Computed values

Within r2SCAN+rVV10, C12H12Cu3N8 in No. 2 is found to have a single-crystal elastic constant C44 of 12.0 GPa, a single-crystal elastic constant C55 of 25.6 GPa, a single-crystal elastic constant C66 of 20.4 GPa, a single-crystal elastic constant C14 of 4.7 GPa, a single-crystal elastic constant C15 of 5.7 GPa and a single-crystal elastic constant C16 of 5.2 GPa.
the Ca-Mg-In compound CaMg6In4 in No. 187 was studied in r2SCAN (remark: metallic, and in good metals electrons carry most of the heat), where its B/G equals 2.70, its longitudinal sound velocity vL equals 4.00 km/s, its shear sound velocity equals 1.99 km/s, its Debye sound velocity vD equals 2.24 km/s, its θD equals 228 K and its minimum lattice thermal conductivity κ_min equals 0.52 W m⁻¹ K⁻¹.
Ca8Zn4Ge5Si3O28 in P1 was studied in r2SCAN, where its minimum silicon–oxygen bond distance d_min equals 1.60 Å, its minimum germanium–oxygen bond distance d_min equals 1.72 Å, its minimum zinc–oxygen bond distance d_min equals 1.89 Å and its minimum calcium–oxygen bond distance d_min equals 2.29 Å.
the Co-Ni compound CoNi in No. 51 was studied in r2SCAN, where its cobalt electric field gradient (Vzz) equals 0.16 ×10²¹ V/m², its ηQ(Co) equals 0.61, its magnitude of the Co quadrupole coupling constant equals 1.65 MHz, its max. NQR freq. (Co) equals 0.340 MHz, its nickel electric field gradient (Vzz) equals 0.49 ×10²¹ V/m² and its ηQ(Ni) equals 0.36.
the Ba-Mg-Co-Ga compound BaMg2CoGa in No. 123 was studied in r2SCAN, where its small-sphere absorption in water over the 400–700 nm range equals 14 μm²/μm³ and its small-sphere absorption in water over the 700–1350 nm range equals 5.4 μm²/μm³.
Within r2SCAN, LaNbSi3 (lanthanum niobium silicide) in No. 194 is found to have an absorptive part of the interband relative permittivity at 3 eV of 23 and an absorptive part of the interband relative permittivity at 5 eV of 13.
YVGe in P4/nmm was studied in r2SCAN, where its Y 4d orbital occupancy per atom equals 2.1, its band center ε_4d − EF of occupied Y states equals -1.84 eV, its V 3d orbital occupancy per atom equals 3.9, its band center ε_3d − EF of occupied V states equals -1.27 eV, its Ge 4s orbital occupancy per atom equals 1.3 and its band center ε_4s − EF of occupied Ge states equals -8.75 eV.
Sr2ScAsO6 in Fm-3m was studied in r2SCAN, where its ΔHf equals -2.9 eV atom⁻¹.
Within r2SCAN+rVV10, K3Tl4AgCl8 (potassium thallium silver chloride) in No. 166 is found to have a calculated band-gap energy (incl. SOC) of 2.95 eV.
TlRhMo2O8 (thallium rhodium molybdenum oxide) in No. 164 was studied in r2SCAN, where its magnitude of the Mo quadrupole coupling constant equals 0.490 MHz and its max. NQR freq. (Mo) equals 0.147 MHz.
AcAl3(BO3)4 in No. 155 was studied in HSE06, where its calculated smallest direct band-gap energy Eg,dir equals 7.45 eV, its calculated band-gap energy (incl. SOC) equals 7.19 eV and its calculated SOC-corrected minimum direct gap equals 7.40 eV.
Ni4Ir2GaSi in P-4m2 was studied in r2SCAN, where its gallium electric field gradient (Vzz) equals -1.73 ×10²¹ V/m², its ηQ(Ga) equals 0.00, its magnitude of the Ga quadrupole coupling constant equals 7.14 MHz, its max. NQR freq. (Ga) equals 3.57 MHz, its silicon electric field gradient (Vzz) equals -0.67 ×10²¹ V/m² and its ηQ(Si) equals 0.00.